Calculated properties

r²SCAN run on Ta₄CoP (P4/mcc, #124) finished: vibrational Helmholtz free energy at 50 K = 33 meV/atom, vibrational Helmholtz free energy at 100 K = 30 meV/atom, vibrational Helmholtz free energy at 200 K = 12 meV/atom, vibrational Helmholtz free energy at 298 K = -16 meV/atom, vibrational Helmholtz free energy at 600 K = -145 meV/atom, vibrational Helmholtz free energy at 1000 K = -375 meV/atom
r²SCAN run on CuMnTeS (R3m, #160) finished: vibrational Helmholtz free energy at 50 K = 29 meV/atom, vibrational Helmholtz free energy at 100 K = 23 meV/atom, vibrational Helmholtz free energy at 200 K = 1 meV/atom, vibrational Helmholtz free energy at 298 K = -33 meV/atom, vibrational Helmholtz free energy at 600 K = -178 meV/atom, vibrational Helmholtz free energy at 1000 K = -430 meV/atom
r2SCAN+U run on MgMnB₂O₅ (P-1, #2) finished: vibrational Helmholtz free energy at 50 K = 101 meV/atom, vibrational Helmholtz free energy at 100 K = 100 meV/atom, vibrational Helmholtz free energy at 200 K = 94 meV/atom, vibrational Helmholtz free energy at 298 K = 82 meV/atom, vibrational Helmholtz free energy at 600 K = 15 meV/atom, vibrational Helmholtz free energy at 1000 K = -124 meV/atom
r2SCAN+rVV10 and r2SCAN run on Mg4Te3S (Pmn21) (remark: signs depend on the cell's orientation) finished: e15 coefficient = 0.13 C/m2, e24 coefficient = 0.13 C/m2, e31 coefficient = 0.16 C/m2, e32 coefficient = 0.16 C/m2, e33 coefficient = -0.36 C/m2